Compound	Space group	System	Theory	S at carrier concentration 1e+18 cm⁻³ and T = 900 K [μV/K]	S at carrier concentration 1e+19 cm⁻³ and T = 900 K [μV/K]	S at carrier concentration 1e+20 cm⁻³ and T = 900 K [μV/K]	S at carrier concentration 1e+21 cm⁻³ and T = 900 K [μV/K]
SrBPO₅	P3₁21	holes in the valence band	HSE06+SOC	737	538	339	134
SnNaP	P6₃mc	CB electrons	HSE06+SOC	-581	-441	-249	-89
SrGeOSe2	P212121	electrons	r2SCAN+SOC	-550	-355	-186	-100
MgZn2O3	Cc	holes	HSE06+SOC	840	642	444	249